Computed values

CsUO3Cl [P21/m] by MACE-MPA-0 (machine-learned potential) -> E_form -2.9 eV per atom
Ga2Al [P4/mmm] by r2SCAN+SOC -> density of states N(E) averaged over approximately E_F ± 0.4 eV 0.365 states/eV per atom
RbMnO2 [P-1], neutral Rb vacancy (V_Rb) (7-fold site), 24-atom supercell, elemental reference states by hybrid DFT (HSE06) (remark: not the ground state) -> formation energy E_f 2.4 eV
Pt8Ag [P-31m] by DFT (r2SCAN) -> E_form 0.0 eV per atom
Ta11CdSe24 [P31m] by OFR2 -> density of states N(E) averaged over approximately E_F ± 0.4 eV 0.610 states/eV per atom
FeAlF6 [P-31c], neutral Al-on-Fe antisite defect (Al_Fe), 48-atom supercell by DFT (r2SCAN) -> total magnetic moment per cell 25 μB, maximum atom-resolved spin moment 4.207 μB
ScNi4Cu [F-43m], neutral Ni vacancy (V_Ni), 24-atom supercell by HSE03 -> spin polarization near the Fermi level -26.97 %, total magnetic moment per cell 6.568 μB, maximum atom-resolved spin moment 0.755 μB
NaTl2BiI6 [R3] by PET-OMat-S (machine-learned potential) -> elastic modulus C44 3.78 GPa, Poisson's ratio (Hill) 0.374
Fe12GaSn [P2/m] by PET-OMat-S (machine-learned potential) -> modulus of rigidity (Hill average) 66.38 GPa, VRH Young's modulus 170.7 GPa, maximum phonon frequency at Γ (simulation cell) 289.7 cm-1, ΔE_mix vs. R-3m Fe6Ga and R-3m Fe6Sn 4.453 meV/atom, Poisson's ratio (Hill) 0.286, aggregate compressional wave velocity V_P 5.160 km s⁻¹
InGa2P2Sb(010) slab [Cm], 6.2 Å thick film by r2SCAN+D4+SOC (remark: doubtful: it includes the strain energy of another functional's geometry) -> E_surf 0.8 J/m^2
Y2CrMnO6 [P21/c], neutral Y vacancy (V_Y), 40-atom supercell by DFT (r2SCAN) (remark: not the ground state) -> total magnetic moment per cell 25 μB, maximum atom-resolved spin moment 3.142 μB
Ti3Se2 [I4/mmm], sheet, 2 layers by r2SCAN+D3(BJ) -> E_vac − E_F 4.3 eV
Zr6N [C2/m], C dopant on a N site (C_N), 1 out of 4 by DFT (r2SCAN) -> cell length a 5.693 Å, cell parameter along the b axis 9.864 Å, c 5.199 Å, average bond length at the dopant site (6 nearest neighbors) 2.279 Å, per-atom volume change ΔV/V_0 0.696 %
Ta2NbGe2(100) slab [P4/mbm], 6.8 Å thick film by DFT (PBEsol) -> E_vac − E_F 4.5 eV
CaRu2Zn2B [P4/mmm] by DFT (LDA) -> density of states N(E) averaged over approximately E_F ± 0.4 eV 0.630 states/eV per atom
SrMgH4 [Cmc21], (010) surface, 6.6 Å film by sX-LDA -> calculated E_g (direct) 3.862 eV
ordered ScTe0.5S0.5 [P63/mmc], neutral O interstitial defect (O_i), 32-atom supercell by r2SCAN+rVV10 -> density of states N(E) averaged over approximately E_F ± 0.4 eV 0.402 states/eV per atom
fluorite-type AmO2, N dopant on an O site (N_O), 1 out of 16 by DFT (r2SCAN) -> total magnetic moment per cell 39 μB, maximum atom-resolved spin moment 4.851 μB
ScHf2NiCu2Al3 [Amm2] by DFT (r2SCAN) -> density of states N(E) averaged over approximately E_F ± 0.4 eV 0.547 states/eV per atom
Al2O3 [Pbcn], Sn substituting for Al, 1 in 16 by DFT (PBEsol) (remark: doubtful: the cell isn't fully relaxed) -> total magnetic moment per cell 0.926 μB, maximum atom-resolved spin moment 0.198 μB
Ti3TaNb2Ru6 [P-3m1], (10-10) surface, 7.6 Å film by HISS -> density of states N(E) averaged over approximately E_F ± 0.2 eV 0.477 states/eV per atom
Ba3Ti2PbO9 [P-3m1], Cl dopant on an O site (Cl_O) (next to 2 Ti), 1 out of 18 by SevenNet-l3i5 (machine-learned potential) -> energy of substitution 1.6 eV
La2NiAl4Ge2 [I4/mmm], Y substituting for La, 1 in 8 by optPBE-vdW (remark: doubtful: it includes the strain energy of another functional's geometry) -> energy of substitution 0.0 eV
NbCu2(11-20) slab [P6/mmm], 8.5 Å thick film by r2SCAN+SOC -> density of states N(E) averaged over approximately E_F ± 0.2 eV 0.830 states/eV per atom
Mg2AgGaTe4 [I-42m], Al substituting for Ga, 1 in 4 by PET-OMat-S+D3(BJ) (machine-learned potential) -> energy of substitution -0.3 eV
Zr2NbMo3N6 [P312], Sn substituting for Zr (site 1 of 2), 1 in 6 by DFT (PBEsol) -> density of states N(E) averaged over approximately E_F ± 0.4 eV 0.399 states/eV per atom
Y2ScGa6 [P6/mmm] by mBEEF -> density of states N(E) averaged over approximately E_F ± 0.2 eV 0.439 states/eV per atom
In3AlP3Sb [Pm], neutral Sb interstitial, 32-atom cell, from the pure elements by r2SCAN+D4 -> formation energy E_f 3.1 eV
Y5AgZn2 [Fmmm], La dopant on an Y site (La_Y) (15-fold site), 1 out of 20 by hybrid DFT (HSE06) -> density of states N(E) averaged over approximately E_F ± 0.4 eV 0.845 states/eV per atom
ordered Ba0.5Sr0.25Ca0.25Te [P2/m], As dopant on a Te site (As_Te) (next to 3 Ba, 2 Ca and 1 Sr), 6.25% As-doped by MN15 -> calculated largest E_g near the Fermi energy 1.348 eV, calculated E_gap (HOMO-LUMO) 0.000 eV, total magnetic moment per cell 1 μB, maximum atom-resolved spin moment 0.391 μB
CaNbB4(11-20) slab [P6/mmm], 9.3 Å thick film by SevenNet-l3i5 (machine-learned potential) -> E_surf 1.7 J/m^2
ZrW2MoN2(110) slab [P4mm], 6.4 Å thick film by HSE12+SOC -> density of states N(E) averaged over approximately E_F ± 0.2 eV 0.401 states/eV per atom